Simulation summary

formula  space group  system  functional  remark  result
cubic NiP2  Pa-3  interstitial Se  r2SCAN  -  volume occupied by a single inserted Se atom 28.5 Å^3; change in total cell magnetisation on addition of one selenium atom 0.00 Bohr magnetons
scheelite-type YVO4  I41/a  interstitial Se  r2SCAN  -  volume occupied by a single inserted Se atom 25.4 Å^3; change in total cell magnetisation on addition of one selenium atom 2 Bohr magnetons
Hf3ZrN4  P63/mmc  interstitial Se  r2SCAN  with one N atom pushed out of its site  volume occupied by a single inserted Se atom 27.2 Å^3
Mg2As2O7·2H2O  P21/c  interstitial selenium  r2SCAN  -  volume occupied by a single inserted Se atom 25.5 Å^3; change in total cell magnetisation on addition of one selenium atom 0.00 Bohr magnetons
Ni2Sn  P63/mmc  interstitial selenium  r2SCAN  -  volume occupied by a single inserted Se atom 52.4 Å^3; change in total cell magnetisation on addition of one selenium atom 0.00 Bohr magnetons
Hf2MoC3  P-3m1  interstitial selenium  r2SCAN  with one C atom pushed out of its site  volume occupied by a single inserted Se atom 29.4 Å^3
Mn3CoSi4  R3  interstitial Se  r2SCAN  with one Si atom pushed out of its site  volume occupied by a single inserted Se atom 21.8 Å^3
AlHf4N3  P63/mmc  interstitial Se  r2SCAN  -  volume occupied by a single inserted Se atom 10.1 Å^3; change in total cell magnetisation on addition of one selenium atom 0.00 Bohr magnetons
Y4Si3  I-43d  interstitial selenium  r2SCAN  -  volume occupied by a single inserted Se atom 18.8 Å^3; change in total cell magnetisation on addition of one selenium atom 0.00 Bohr magnetons
Ta6V7  R-3m  interstitial selenium  r2SCAN  -  volume occupied by a single inserted Se atom 19.4 Å^3; change in total cell magnetisation on addition of one selenium atom 0.00 Bohr magnetons
Ba5Ga6O14  Cmc21  interstitial selenium  r2SCAN  -  volume occupied by a single inserted Se atom 12.5 Å^3; change in total cell magnetisation on addition of one selenium atom 0.00 Bohr magnetons